| crystal | case | method | remark | result |
|---|---|---|---|---|
| an isolated pair of neutral Cr and Os atoms | lowest electronic state found, head-on collision, by centre-of-mass energy | scalar-relativistic PBE0 | not checked against measurements | distance of closest approach at 300 eV 0.844 Å; distance of closest approach at 1000 eV 0.636 Å; distance of closest approach at 3000 eV 0.4586 Å |
| single gas-phase pair of neutral La and Ta atoms | lowest electronic state found, head-on collision, by centre-of-mass energy | scalar-relativistic LDA | not checked against measurements; lacks spin-orbit coupling, which matters here | distance of closest approach at 1 eV 1.833 Å; distance of closest approach at 3 eV 1.779 Å; distance of closest approach at 10 eV 1.660 Å; distance of closest approach at 30 eV 1.486 Å; distance of closest approach at 100 eV 1.237 Å |
| an isolated pair of neutral Na and Ni atoms | lowest electronic state found, head-on collision, by centre-of-mass energy | scalar-relativistic CCSD(T) | not checked against measurements | distance of closest approach at 3000 eV 0.2776 Å |
| single gas-phase pair of neutral Cd and In atoms | lowest electronic state found, head-on collision, by centre-of-mass energy | scalar-relativistic PBE0 | not checked against measurements | distance of closest approach at 1 eV 2.286 Å; distance of closest approach at 3 eV 2.070 Å; distance of closest approach at 10 eV 1.788 Å; distance of closest approach at 30 eV 1.521 Å; distance of closest approach at 100 eV 1.236 Å; distance of closest approach at 300 eV 0.975 Å |
| an isolated pair of neutral Ar and Os atoms | lowest electronic state found, head-on collision, by centre-of-mass energy | scalar-relativistic r²SCAN | not checked against measurements | distance of closest approach at 300 eV 0.840 Å; distance of closest approach at 1000 eV 0.605 Å; distance of closest approach at 3000 eV 0.4278 Å |
| single gas-phase pair of neutral Mg and Xe atoms | lowest electronic state found, head-on collision, by centre-of-mass energy | scalar-relativistic PBE0 | not checked against measurements | distance of closest approach at 1000 eV 0.539 Å; distance of closest approach at 3000 eV 0.3604 Å |
| single gas-phase pair of neutral S and In atoms | lowest electronic state found, head-on collision, by centre-of-mass energy | scalar-relativistic r²SCAN | not checked against measurements | distance of closest approach at 1 eV 1.751 Å; distance of closest approach at 3 eV 1.683 Å; distance of closest approach at 10 eV 1.532 Å; distance of closest approach at 30 eV 1.317 Å; distance of closest approach at 100 eV 1.037 Å; distance of closest approach at 300 eV 0.803 Å |
| single gas-phase pair of neutral Sn and Ir atoms | lowest electronic state found, head-on collision, by centre-of-mass energy | scalar-relativistic ωB97M-V | not checked against measurements; lacks spin-orbit coupling, which matters here | distance of closest approach at 1 eV 1.921 Å; distance of closest approach at 3 eV 1.860 Å; distance of closest approach at 10 eV 1.716 Å; distance of closest approach at 30 eV 1.514 Å; distance of closest approach at 100 eV 1.252 Å; distance of closest approach at 300 eV 1.002 Å |